Computed values

amorphous SiO<sub>2</sub> surface bearing 4.1 OH groups per nm², reaction Mo(CO)6 → Mo(CO)5* + CO at a full inhibitor layer of trimethoxy(propyl)silane (bound by Si(nPr)(OMe)3 + H* → SiC5H13O2* + CH4O; 2.8 per nm²), less one molecule per cell,, slab cell with a surface area of 1.45 nm² by r2SCAN+rVV10 (remark: not checked against measurements; one patch of a glass that a learned potential made; the slab has a lower form) → saddle-point energy relative to the isolated reactants 0.44 eV, barrier height measured from the adsorbed state 1.18 eV, transition-state destabilization by the inhibitor (positive if raised), inhibited minus uninhibited surface at their respective best sites 0.07 eV, reaction energy before product desorption, relative to the separated reactants 0.13 eV, E(separated products) − E(separated reactants) 0.14 eV
amorphous InGaZnO<sub>4</sub>, O atom (bonded to 2 In and 2 Zn; 3.70 Å from the defect) at an O vacancy holding two H (charge +2; as one H on metal and a hydroxyl; the missing O was bonded to 2 In, 1 Ga and 1 Zn; nearest metals In at 2.0 Å, Zn at 2.1 Å, Ga at 2.3 Å, In at 2.8 Å and Zn at 3.2 Å) by LAK on r2SCAN geometries (remark: such values missed their lab check; a learned potential made the glass) → NQCC C_Q for ¹⁷O -2.92 MHz
reaction CH3C(CH2)CH2* → tmm* + H* on N-terminated ε-TaN(10-11), tmm: trimethylenemethane by harmonic transition-state theory on rev-vdW-DF2 (remark: this method missed its lab check on barriers) → decadic logarithm of the forward rate coefficient in s⁻¹ at 200 °C 7.3, decadic logarithm of the forward rate coefficient in s⁻¹ at 300 °C 8.3, decadic logarithm of the forward rate coefficient in s⁻¹ at 400 °C 9.1, log10 k<sub>b</sub> (s⁻¹ per site, unit coverages) at 300 °C 0.6
a single Cu adatom on Cu(110) under 1.5% of biaxial tension by transition-state theory on r2SCAN+rVV10 (remark: not checked against measurements; the prefactor is assumed, and may be tenfold off) → exchange rate per path with a surface atom at 25 °C 400000 s⁻¹, exchange rate per path with a surface atom at 100 °C 9.2e+06 s⁻¹, exchange rate per path with a surface atom at 250 °C 3.3e+08 s⁻¹, exchange rate per path with a surface atom at 400 °C 2.4e+09 s⁻¹
1,2,4-triazole adsorbed on Si(100)-(2×1), with one Cl on each dimer atom, molecular adsorption, coverage 0.85 nm⁻² by ωB97M-V//r2SCAN+rVV10 (remark: not checked against measurements) → adsorption energy (negative if bound) -0.29 eV
surface-fluorinated monoclinic ZrO<sub>2</sub>(-111) (F coverage: 18.0 atoms/nm²), ligand transfer F* + Hhfac → hfac* + HF, which hands hfac to a top Zr atom (originally bonded to 5 F and 3 O), A = 1.33 nm² per surface cell by RPBE//r2SCAN+rVV10 (remark: not checked against measurements; includes a rearrangement after desorption; the starting site has a lower form; the surface is metastable, as it has a lower form) → ΔE<sub>des</sub> of the gaseous product -0.84 eV
dissociation of adsorbed SiHOC(CH<sub>3</sub>)(CHC(CH<sub>3</sub>)(O)) into acac* and SiH* on Mo(111), acac: acetylacetonate by optB88-vdW//rev-vdW-DF2 (remark: the same calculation in rev-vdW-DF2 missed its lab check; the barrier may be far too high, as the path may not begin at the reactant's lowest pose; no saddle, as the path falls straight to the products) → E<sub>a</sub> along the proposed path (from the adsorbed reactant) 0.43 eV
baddeleyite-type HfO<sub>2</sub>, C-Sc pair (C<sub>O</sub>–Sc<sub>Hf</sub>), charge +3, at a 3-fold site of O, C1 symmetry, local vibrational mode: the highest of 3, mainly a stretch of O-C by DFT-r2SCAN (remark: its lab check passed, but had no case like this) → harmonic vibrational frequency shift on substituting ¹³C for the defect's ¹²C -30.5 cm⁻¹, ¹⁶O → ¹⁸O isotope shift of the harmonic frequency for an O atom 1.32 Å from the defect C atom -19.3 cm⁻¹
homogeneous gas-phase protolytic reaction between Al(CH<sub>3</sub>)<sub>3</sub> and HCOOH producing Al(HCOO)(CH<sub>3</sub>)<sub>2</sub> and CH<sub>4</sub> by PBE0-D3(BJ)//ωB97X-D3(BJ) (remark: the same calculation in ωB97M-V missed its lab check on activation energies) → enthalpy barrier at 298 K with respect to the free reactants on the singlet potential energy surface -84.6 kJ mol⁻¹
bare Ir(111) slab, surface Ir atom (bonded to 9 Ir, and to C of the adsorbate; 0.1 Å above the adsorbate-free surface's top heavy atom; one of 2 alike) beside the adsorbed product of the step CoCp(CO)2 → Co(C5H5)(CO)* + CO*, coverage = 0.98/nm2 by r2SCAN on r2SCAN+rVV10 geometries (remark: the product may have lower forms) → ground-state Bader charge of Ir 0.02 e, Bader charge on core-ionised Ir, counting the hole's positive charge -0.14 e
zinc-blende BN, B-site Ru by DFT-HSE06 (remark: less sure for a partly filled d or f shell; the host's gap may be too narrow) → (1+/0) defect level above the top of the valence band 3.29 eV, (1+/0) defect level below the bottom of the conduction band 2.50 eV, (0/1-) defect level above the top of the valence band 4.46 eV, (0/1-) defect level below the bottom of the conduction band 1.33 eV, (1-/2-) defect level above the top of the valence band 5.40 eV, (1-/2-) defect level below the bottom of the conduction band 0.39 eV
rutile-type TiO<sub>2</sub>, film orientation: (101), in-plane lattice: clamped to RhO<sub>2</sub>, space group: P21/c, axes: ideal rutile cell, single domain, temperature: 0 K, fixed strain by DFT (LDA) (remark: the same calculation in r2SCAN+rVV10 missed its lab check; functionals disagree over twofold along one direction; undoped rutile TiO2 comes out much too soft) → static relative permittivity ε<sub>r</sub> (lowest principal value) 124, intermediate principal static relative permittivity 165, maximum principal static relative permittivity 253
polar orthorhombic HfO<sub>2</sub> with Ce substituting for 6.25% of the cations, biaxially strained (-1%) (001) film, one Hf<sub>30</sub>Ce<sub>2</sub>O<sub>64</sub> special quasi-random supercell, monodomain state, direction 1 the long axis and direction 3 the polar axis, with P measured from fluorite by DFT-PBEsol (remark: not checked against measurements) → elastic constant C<sub>44</sub> 90 GPa, elastic constant C<sub>55</sub> 92 GPa, elastic constant C<sub>66</sub> 134 GPa
gas-phase reaction Si(CH3)3(OH) → C2H6 + Si(CH3)(OH) by r2SCAN+rVV10//PBE0-D3(BJ) (remark: not checked against measurements) → enthalpy change for the reaction at 298 K 249.5 kJ mol⁻¹
isolated Sn atom on a suspended pristine 1T-HfSe<sub>2</sub> monolayer by RPBE on r2SCAN+rVV10 geometries (remark: the same calculation in r2SCAN+rVV10 missed its lab check; may not be converged) → E<sub>sheet</sub> + E<sub>free</sub> atom − E<sub>sheet</sub>+atom at the most stable site 1.62 eV, energy of the transition state for crossing the sheet, with the free atom as zero 1.55 eV
solution reaction HF + Si(OH)<sub>3</sub>(OP(O)(OH)<sub>2</sub>) → H<sub>3</sub>PO<sub>4</sub> + SiF(OH)<sub>3</sub> (solvent: water), un-ionized molecules at 1 M in pure water, without explicit solvation by ωB97M-V/SMD//B3LYP-D4 (remark: checked against only a few measurements; the continuum hydrates HF too weakly) → ΔG at 25 °C -41.6 kJ mol⁻¹, ΔE<sub>elec</sub> of reaction -28.7 kJ mol⁻¹
nitrogen vacancy near the SiO<sub>2</sub>/GaN(1-100) interface, 0.5 Å into the GaN from interface 1, total charge +1, reaction: the N vacancy + H2 → 2 H on its cations by DFT-r2SCAN (remark: one path at one site in one model; the start is hardly a minimum; the reactants have a lower arrangement; the start differs between HSE06 and r2SCAN; not checked against measurements) → activation energy of the forward reaction 0.00 eV, reaction energy, ΔE -1.83 eV
bare TiN(100) surface, MoCl5 adsorbed on a full inhibitor layer of butylamine (bound by BuNH2 → C4H10N* + ½ H2; 5.6 per nm²), 1.78 nm² surface unit cell, gas-phase pressure of 10 Pa by transition-state theory on optB88-vdW//r2SCAN+rVV10 (remark: not checked against measurements; the adsorbed precursor is ionized, so this holds only at about one per cell; with estimated vibrations) → log₁₀ of the equilibrium fractional surface coverage of the undissociated molecule at 400 °C, reactions excluded -2.7
the hcp Ru(0001) / CsCl-type RhAl(110) junction, listed from the bottom up, matched at 15:8 surface cells, strained by up to 1.9%, close-packed rows parallel by DFT-r2SCAN (remark: an idealized interface) → net sheet charge density of the lower Ru (Bader partitioning) -3.2 e/nm², net Bader charge per unit area on the top RhAl 3.2 e/nm²
Al<sub>2</sub>O<sub>3</sub>(0001) (α phase, clean surface), surface Al atom (bonded to 3 O, and to Cl of the adsorbate; 0.6 Å above the adsorbate-free surface's top heavy atom; one of 3 alike) beside reacted PCl3 (split into P (on O) and 3 × Cl (on Al)), coverage = 0.73/nm2 by r2SCAN ΔSCF on r2SCAN+rVV10 geometries (remark: its lab check passed, but had no case like this; other products may be lower) → Al 2p3/2 binding energy shift relative to the substrate peak 0.10 eV, initial-state component of the Al 2p3/2 binding energy shift with respect to the substrate line -0.17 eV, final-state contribution to the Al 2p3/2 core-level shift relative to the substrate peak 0.27 eV
H interstitial in amorphous In-Ga-Zn-O (In:Ga:Zn = 4:2:3), charge state +1, H forms a hydroxyl on an O with one Zn (2.00 Å) and two In neighbours (2.18, 2.36 Å), nearest other O 1.68 Å from H by DFT-r2SCAN (remark: a learned potential made the glass; this method's wavenumbers just missed their lab check) → harmonic O-H stretching frequency 3021 cm⁻¹, R_O-H 1.001 Å, Q<sub>B</sub>(H) 0.61 e
SiCl<sub>4</sub> on clean Ta(110), coverage 0.81 per nm², reacted: split into SiCl (on Ta) and 3 × Cl (on Ta), 3 Si-Cl bonds opened by r2SCAN+rVV10 (remark: this method missed its lab check; other products may be lower) → adsorption energy with surface reaction, referenced to the gas-phase molecule (exothermic negative) -7.40 eV
gaseous HfMe2, name: dimethylhafnium by binary-encounter-Bethe (BEB) theory on Hartree-Fock orbitals with an ωB97M-V threshold (remark: not checked against measurements; Hartree-Fock's electronic state may differ from DFT's; the spin-orbit correction may lower a closed shell slightly too much) → electron-impact total ionization cross section (TICS) at 50 eV 12.0 Å², electron-impact total ionization cross section (TICS) at 70 eV 12.0 Å², electron-impact total ionization cross section (TICS) at 100 eV 11.3 Å², electron-impact total ionization cross section (TICS) at 200 eV 8.55 Å², electron-impact total ionization cross section (TICS) at 500 eV 4.87 Å², electron-impact total ionization cross section (TICS) at 1000 eV 2.92 Å²
transition state for gas-phase ligand exchange between WF6 and AlCl3 to give WClF5 and AlCl2F, step 1 of the 2-step singlet mechanism by ωB97X-D3(BJ) → magnitude of the imaginary wavenumber 87 cm⁻¹, Hirshfeld partial charge summed over the first reactant's atoms 0.24 e
dissociation of adsorbed SiCl<sub>2</sub>F into SiCl<sub>2</sub>* and F* on Si-terminated CoSi<sub>2</sub>(111) by r2SCAN+rVV10//rev-vdW-DF2 (remark: the same calculation in rev-vdW-DF2 missed its lab check) → transition-state energy relative to the adsorbed reactant 0.59 eV
SiBrCH<sub>3</sub> adspecies on the Si termination of tetragonal MoSi<sub>2</sub>(112) by rev-vdW-DF2 → net adsorbate charge (Bader partitioning of the electron density) 0.05 e, ΔWF on adsorption, 1.24 nm² per adsorbate 0.05 eV, ω<sub>max</sub> of the adsorbate (harmonic) 3026 cm⁻¹
As2Se3 (space group C2/m), Hf on As's site, on the 4i site with 6 Se neighbours at a mean 2.68 Å by r2SCAN+rVV10 → shortest Hf–Se bond length, q = +1 2.61 Å, magnitude of the Hf displacement from its lattice site for defect charge +1 0.12 Å, shortest Hf–Se bond length, q = -1 2.57 Å, magnitude of the Hf displacement from its lattice site for defect charge -1 0.12 Å
gas-phase reaction Al(C2H5)2Br → AlH(C2H5)Br + C2H4 by PBE0-D3(BJ) → absolute value of the TS imaginary frequency 639 cm⁻¹, transition-state C–H bond length for the bond being broken 1.749 Å, transition-state Al–C bond length for the bond being broken 2.124 Å, Al-H bond length in the transition state (forming bond) 1.66 Å
gas-phase ion-pair formation e⁻ + InMe3(SMe2) → InMe2(SMe2)⁺ + CH3⁻ + e⁻ by B2GP-PLYP-D3(BJ)//ωB97X-D3(BJ) (remark: not checked against measurements) → E<sub>th</sub> (thermochemical, 0 K) 7.78 eV
amorphous In-Ga-Zn oxide (In:Ga:Zn = 2:3:1), O atom (bonded to 3 In and 1 Zn; 2.50 Å from the defect) at an O vacancy holding one H (charge +1; as H on metal; the missing O was bonded to 2 In, 1 Ga and 1 Zn; nearest metals Ga at 1.8 Å, In at 2.1 Å, Zn at 2.5 Å, In at 2.5 Å and In at 3.6 Å) by HSE06 on r2SCAN geometries (remark: such values missed their lab check; a learned potential made the glass) → NQCC C_Q for ¹⁷O 3.14 MHz
the gas-phase reaction Si(OCH3)3(CH2CH2CH3) + SiH(OSiH3)3 → SiH(OCH3)2(CH2CH2CH3) + Si(OCH3)(OSiH3)3, second reactant: a molecular model of a hydride; surface modeled: silica by PBE0-D3(BJ)//ωB97X-D3(BJ) (remark: not checked against measurements) → enthalpy barrier at 298 K with respect to the free reactants on the singlet potential energy surface 68.3 kJ mol⁻¹
(Nb, N)-codoped HfO<sub>2</sub> in the antipolar Pbca structure (6.25% cation and 3.12% anion substitution, respectively), σ = 0, single SQS configuration, Hf<sub>30</sub>Nb<sub>2</sub>O<sub>62</sub>N<sub>2</sub> by r2SCAN+rVV10 → effective coordination number of O 3.5, d<sub>mean</sub>(O), bond length 2.131 Å